Computed values

cubic InP (110) covered by cubic InSb (110) by r2SCAN+rVV10 with HSE06 band edges -> VBM of InSb relative to InP 0.528 eV
rhombohedral RbHoO₂ (101̄4) covered by cubic GaP (110) by r2SCAN+rVV10 with HSE06 band edges (remark: 4f levels left out) -> VBM of GaP relative to RbHoO₂ 2.23 eV, CBM of GaP relative to RbHoO₂ -0.622 eV
trigonal SiO₂ (101̄0) covered by tetragonal Ca₃BN₃ (110) by r2SCAN+rVV10 with HSE06 band edges -> VBM of Ca₃BN₃ relative to SiO₂ 3.81 eV, CBM of Ca₃BN₃ relative to SiO₂ -2.76 eV
Bi₂Ca (space group #63) by r2SCAN+rVV10 -> shear elastic modulus 21 GPa, Young modulus 55 GPa